{"compound": "(110)-oriented Rb₂TeO₂F₄ surface", "space_group": "C2/m, monoclinic", "system": "20.7 Å film", "method": "HISS", "electron affinity [eV]": 1.48}
{"compound": "titanium platinum phosphide (TiPt₅P)", "space_group": "P4/mmm, tetragonal", "method": "MACE-MPA-0 (machine-learned potential)", "volume per atom [A^3/atom]": 15.4}
{"compound": "intermetallic Ba₂IrZn₆", "space_group": "P3̄m1, trigonal", "method": "PET-OMat-S (machine-learned potential)", "remark": "doubtful: it relaxed to a cell whose proportions differ from the given one's by over 8%", "formation energy from the elements [eV/atom]": -0.18}
{"compound": "intermetallic WRh₃", "space_group": "P6₃/mmc, hexagonal", "system": "tantalum replacing tungsten, 1 in 6", "method": "DFT (PBEsol)", "ΔE_sub [eV]": -1.29}